Calculated properties

Compound & Space group & System & Functional & Remark & γ$_{surf}$ [J/m^2] \\
\hline
tetragonal TaTi$_{4}$N$_{4}$ & I4/m & (100) facet, 10.0 Å slab & WC & doubtful: it includes the strain energy of another functional's geometry & 2.65 \\
tetragonal Rh$_{3}$Ru & I4/mmm & (100) facet, 9.4 Å slab & PET-OMAD-S (machine-learned potential) & - & 2.76 \\
tetragonal Cd$_{5}$STe$_{4}$ & I-4m2 & (100) facet, 4.5 Å slab & r²SCAN+SOC & doubtful: it includes the strain energy of another functional's geometry & 0.25 \\
RaBe2P2 & I4/mmm & (100) surface, 9.4 Å film & r²SCAN+D3(BJ)-ATM & - & 1.04 \\
Cs2CuAuI6 & I4/mmm & (100) surface, 8.1 Å film & r²SCAN+D4 & doubtful: it includes the strain energy of another functional's geometry & 0.14 \\
Au5Zn2Al2 & C2/m & (001) surface, 20.7 Å film & HSE06 hybrid DFT & doubtful: it includes the strain energy of another functional's geometry & 0.71 \\
monoclinic Cu$_{5}$Au$_{2}$Pd$_{4}$ & C2/m & (100) facet, 12.8 Å slab & optB88-vdW & doubtful: it includes the strain energy of another functional's geometry & 1.82 \\
monoclinic PtV$_{3}$N & C2/m & (100) facet, 13.2 Å slab & HSE03 & doubtful: it includes the strain energy of another functional's geometry & 2.69 \\